Simulation summary

harmonic transition-state theory on optB88-vdW//rev-vdW-DF2 predicts that the dissociation of adsorbed CNH₂ into adsorbed CNH and H on the Al/Ru-terminated RuAl(110) surface (remark: the same calculation in rev-vdW-DF2 missed its lab check on barriers) has a decadic logarithm of the forward rate coefficient in s⁻¹ at 200 °C of 0.3, a decadic logarithm of the forward rate coefficient in s⁻¹ at 300 °C of 2.6, a decadic logarithm of the forward rate coefficient in s⁻¹ at 400 °C of 4.2 and a 300 °C reverse rate constant per site at unit coverages, log10(k/s⁻¹) of 1.5.
harmonic transition-state theory on rev-vdW-DF2 gives the reaction Hf(NH2)Cp2Cl* → HfCp2Cl* + NH2* on Hf/N-terminated HfN(100) (remark: this method missed its lab check on barriers) a decadic logarithm of the forward rate coefficient in s⁻¹ at 200 °C of 4.5, a decadic logarithm of the forward rate coefficient in s⁻¹ at 300 °C of 5.9, a decadic logarithm of the forward rate coefficient in s⁻¹ at 400 °C of 6.9 and a 300 °C reverse rate constant per site at unit coverages, log10(k/s⁻¹) of 9.6.
harmonic transition-state theory on rev-vdW-DF2 predicts that the reaction Cu(iPr-amd)* → Cu(CH3CH(CH2)NC(CH3)NCH(CH3)CH3)* + H* on Al-terminated θ-CuAl2(001) precovered with 1.1 iPr-amd per nm² (1.83 nm² cell, iPr-amd: N,N'-diisopropylacetamidinate) (remark: this method missed its lab check on clean surfaces' barriers; may be too fast, as any rise to the separated fragments isn't counted) has a decadic logarithm of the forward rate coefficient in s⁻¹ at 200 °C of -3.0, a decadic logarithm of the forward rate coefficient in s⁻¹ at 300 °C of -0.3, a decadic logarithm of the forward rate coefficient in s⁻¹ at 400 °C of 1.5 and a log10(sr) at 300 °C, with sr the reactive sticking coefficient without blocking by the layer of 0.0.
harmonic transition-state theory on r2SCAN+rVV10//rev-vdW-DF2 predicts that HCHO* → CH₂* + O* on Ru(0001) precovered with 1.3 dmpd nm⁻² (1.59 nm² cell, dmpd: 2,4-dimethylpentadienyl) (remark: the same calculation in rev-vdW-DF2 missed its lab check on clean surfaces' barriers) has a decadic logarithm of the forward rate coefficient in s⁻¹ at 200 °C of 1.9, a decadic logarithm of the forward rate coefficient in s⁻¹ at 300 °C of 3.9, a decadic logarithm of the forward rate coefficient in s⁻¹ at 400 °C of 5.4 and a 300 °C reverse rate constant per site at unit coverages, log10(k/s⁻¹) of -7.2.
harmonic transition-state theory on RPBE//rev-vdW-DF2 predicts that O₂ dissociation (O₂* → 2 O*) on Ir(111) with 3.1 preadsorbed acac ligands per nm² (1.61 nm² cell, acac: acetylacetonate) (remark: the layer rearranges into a lower form than its reference; an adsorbed state may be short-lived; the layer has a lower arrangement that the search missed; counts from the reactant's rearranged layer; the search may have missed a lower arrangement of the layer) has a decadic logarithm of the forward rate coefficient in s⁻¹ at 200 °C of 12.2, a decadic logarithm of the forward rate coefficient in s⁻¹ at 300 °C of 12.4 and a decadic logarithm of the forward rate coefficient in s⁻¹ at 400 °C of 12.5.
harmonic transition-state theory on optB88-vdW//rev-vdW-DF2 gives the splitting of surface-bound CoCl₂ into surface-bound CoCl and Cl on the Al/Co-terminated (110) face of CoAl already carrying 6.6 adsorbed hydrogen atoms per square nanometer (0.91 nm² surface supercell) (remark: the same calculation in rev-vdW-DF2 missed its lab check on clean surfaces' barriers; the saddle is mainly another motion than the bond's breaking) a decadic logarithm of the forward rate coefficient in s⁻¹ at 200 °C of 12.6, a decadic logarithm of the forward rate coefficient in s⁻¹ at 300 °C of 12.6, a decadic logarithm of the forward rate coefficient in s⁻¹ at 400 °C of 12.6, a 300 °C reverse rate constant per site at unit coverages, log10(k/s⁻¹) of 8.3 and a log10(sr) at 300 °C, with sr the reactive sticking coefficient without blocking by the layer of 0.0.
harmonic transition-state theory on optB88-vdW//rev-vdW-DF2 gives the reaction Rh(cyclo[CH2CH2CHCHCH2CHCHCH])(Cp)* → Rh(Cp)* + cyclo[CH2CH2CHCHCH2CHCHCH]* on Rh(100) (remark: the same calculation in rev-vdW-DF2 missed its lab check on barriers; an adsorbate's ring lies on the surface, and has nearly left its metal; close to its periodic image, so may depend on the cell's size; DFT didn't follow the whole path; an earlier saddle may be higher) a decadic logarithm of the forward rate coefficient in s⁻¹ at 200 °C of 7.9, a decadic logarithm of the forward rate coefficient in s⁻¹ at 300 °C of 8.7 and a decadic logarithm of the forward rate coefficient in s⁻¹ at 400 °C of 9.2.
harmonic transition-state theory on optB88-vdW//rev-vdW-DF2 gives the reaction Hf(CH3O)(MeCp)(CH3)* → Hf(CH3O)(CH3)* + (MeCp)* on Si-terminated HfSi(210) (axes b < c < a) (remark: the same calculation in rev-vdW-DF2 missed its lab check on barriers; the barrier may be too low, as DFT didn't follow the whole path; a much lower path may exist) a decadic logarithm of the forward rate coefficient in s⁻¹ at 200 °C of -5.8, a decadic logarithm of the forward rate coefficient in s⁻¹ at 300 °C of -2.4, a decadic logarithm of the forward rate coefficient in s⁻¹ at 400 °C of 0.0 and a 300 °C reverse rate constant per site at unit coverages, log10(k/s⁻¹) of 5.9.
harmonic transition-state theory on r2SCAN+rVV10//rev-vdW-DF2 predicts that Ni(CH₂CHCH₂)₂* dissociation to Ni(CH₂CHCH₂)(CH₂CHCH)* + H* on the Al/Ni termination of NiAl(110), H-precovered at 10.7 nm⁻² (0.94 nm² surface supercell) (remark: the same calculation in rev-vdW-DF2 missed its lab check on clean surfaces' barriers; the layer rearranges into a higher form than its reference, and a lower one may exist; may be too fast, as any rise to the separated fragments isn't counted) has a decadic logarithm of the forward rate coefficient in s⁻¹ at 200 °C of 0.1, a decadic logarithm of the forward rate coefficient in s⁻¹ at 300 °C of 2.4, a decadic logarithm of the forward rate coefficient in s⁻¹ at 400 °C of 3.9 and a log10(sr) at 300 °C, with sr the reactive sticking coefficient without blocking by the layer of -9.1.
harmonic transition-state theory on optB88-vdW//rev-vdW-DF2 gives the reaction Al(hfac)I* → AlI* + hfac* on Al/Cu-terminated η2-CuAl(001) (axes b < c < a) (hfac: hexafluoroacetylacetonate) (remark: the same calculation in rev-vdW-DF2 missed its lab check on barriers; the barrier may be too low, as DFT didn't follow the whole path) a decadic logarithm of the forward rate coefficient in s⁻¹ at 200 °C of -3.3, a decadic logarithm of the forward rate coefficient in s⁻¹ at 300 °C of -0.3, a decadic logarithm of the forward rate coefficient in s⁻¹ at 400 °C of 1.7 and a 300 °C reverse rate constant per site at unit coverages, log10(k/s⁻¹) of 5.9.
harmonic transition-state theory on optB88-vdW//rev-vdW-DF2 predicts that AlH₂F(ads) → AlHF(ads) + H(ads) on Al-terminated D023-ZrAl₃(110) (remark: the same calculation in rev-vdW-DF2 missed its lab check on barriers) has a decadic logarithm of the forward rate coefficient in s⁻¹ at 200 °C of 10.8, a decadic logarithm of the forward rate coefficient in s⁻¹ at 300 °C of 11.3, a decadic logarithm of the forward rate coefficient in s⁻¹ at 400 °C of 11.6, a 300 °C reverse rate constant per site at unit coverages, log10(k/s⁻¹) of 12.1 and a log10 of the reaction probability per gas-surface collision at 300 °C of 0.0.
harmonic transition-state theory on optB88-vdW//rev-vdW-DF2 gives the reaction SiHBr* → SiBr* + H* on Mo/Si-terminated tetragonal MoSi2(110) (remark: the same calculation in rev-vdW-DF2 missed its lab check on barriers; only an estimate, as no saddle converged) a decadic logarithm of the forward rate coefficient in s⁻¹ at 200 °C of 9.3, a decadic logarithm of the forward rate coefficient in s⁻¹ at 300 °C of 9.9, a decadic logarithm of the forward rate coefficient in s⁻¹ at 400 °C of 10.4 and a 300 °C reverse rate constant per site at unit coverages, log10(k/s⁻¹) of 8.4.
harmonic transition-state theory on r2SCAN+rVV10//rev-vdW-DF2 predicts that splitting of chemisorbed AlHF into adsorbed AlF and a hydrogen adatom on Al-terminated Ni₂Al₃(10-11) (remark: the same calculation in rev-vdW-DF2 missed its lab check on barriers) has a decadic logarithm of the forward rate coefficient in s⁻¹ at 200 °C of 8.7, a decadic logarithm of the forward rate coefficient in s⁻¹ at 300 °C of 9.5, a decadic logarithm of the forward rate coefficient in s⁻¹ at 400 °C of 10.0 and a 300 °C reverse rate constant per site at unit coverages, log10(k/s⁻¹) of 7.8.
harmonic transition-state theory on rev-vdW-DF2 predicts that SiHCl₃* → SiCl₃* + H* on Si-terminated C54-TiSi₂(111) with 5.9 I/nm² preadsorbed (1.36 nm² surface supercell) (remark: this method missed its lab check on clean surfaces' barriers; the layer has a lower arrangement that the search missed; the barrier may be too high, as the path starts above the reactants' lowest state; the surface itself rearranges; the layer rearranges into a higher form than its reference, and a lower one may exist; may be too fast, as any rise to the separated fragments isn't counted) has a decadic logarithm of the forward rate coefficient in s⁻¹ at 200 °C of -3.2, a decadic logarithm of the forward rate coefficient in s⁻¹ at 300 °C of -0.7, a decadic logarithm of the forward rate coefficient in s⁻¹ at 400 °C of 1.0 and a log10(sr) at 300 °C, with sr the reactive sticking coefficient without blocking by the layer of -13.7.
harmonic transition-state theory on rev-vdW-DF2 predicts that the reaction of adsorbed NH₃ with adsorbed Cl to give adsorbed NH₂ and adsorbed HCl on Mo(321) pre-covered with 7.2 Cl atoms per nm² (1.11 nm² surface supercell) (remark: this method missed its lab check on clean surfaces' barriers; the barrier may be too high, as the path starts above the reactants' lowest state; the layer rearranges into a higher form than its reference, and a lower one may exist) has a log10 k_fwd (s⁻¹ per site, unit coverages) at 200 °C of -6.9, a log10 k_fwd (s⁻¹ per site, unit coverages) at 300 °C of -3.5, a log10 k_fwd (s⁻¹ per site, unit coverages) at 400 °C of -1.1 and a 300 °C reverse rate constant per site at unit coverages, log10(k/s⁻¹) of 5.8.
harmonic transition-state theory on r2SCAN+rVV10//rev-vdW-DF2 gives the reaction Si3H8* → SiH3SiHSiH3* + H* on Si-terminated tetragonal WSi2(112) precovered with 4.0 N(CH3)2 per nm² (1.24 nm² cell) (remark: the same calculation in rev-vdW-DF2 missed its lab check on clean surfaces' barriers) a decadic logarithm of the forward rate coefficient in s⁻¹ at 200 °C of -0.4, a decadic logarithm of the forward rate coefficient in s⁻¹ at 300 °C of 1.6, a decadic logarithm of the forward rate coefficient in s⁻¹ at 400 °C of 2.9, a 300 °C reverse rate constant per site at unit coverages, log10(k/s⁻¹) of 0.1 and a log10(sr) at 300 °C, with sr the reactive sticking coefficient without blocking by the layer of -11.5.